First-principles data

We ran PW6B95-D3(BJ)//ωB97X-D3(BJ) on the gas-phase ligand exchange Rh(hfac)(CO)2 + SiH(CH3)3 → RhH(CO)2 + Si(CH3)3(OC(CF3)(CHC(CF3)(O))) (hfac: hexafluoroacetylacetonate) (remark: not checked against measurements) and found that its ΔH‡(298 K) relative to separated reactants on the singlet surface is 91.4 kJ mol⁻¹.
We ran rev-vdW-DF2 on AlH₂ on Al-terminated NiAl(100) and found that its shortest Al-Al bond length at the adsorbate/surface interface is 2.70 angstrom, its shortest interfacial H–Al bond, adsorbate H to surface Al is 1.69 angstrom and its maximum Al-H bond length within the adsorbate is 1.80 angstrom.